Computed values

Within HSE06 hybrid DFT, indium substituting for hafnium near the interface of amorphous HfO₂ on amorphous In₃GaZn₂O₈ (interface 1, depth 2.1 Å into a-HfO₂, 8 oxygen neighbors) (remark: one site in one model) is found to have a total spin magnetization in charge state 0 of 1 μ_B, an In–O bond length, the shortest bond of the In atom, in charge state 0 of 2.019 angstrom, an intrinsic atomic orbital (IAO) partial charge of In in charge state 0 of 1.12 e and a largest Hirshfeld atomic magnetic moment, on O, in charge state 0 of 0.81 μ_B.
Within RPBE//r2SCAN+rVV10, the etch step XeF2(g) → F (on 1 Ga) + XeF (near the surface, with no covalent bond to it) (XeF2 breaking its Xe-F bond) on clean GaP(110) (1.25 nm^2 surface supercell) (remark: not checked against measurements) is found to have a pre-reaction adsorption energy, negative for a bound state of -0.15 eV and a reaction energy ΔEr from the isolated reactants to the product of -0.72 eV.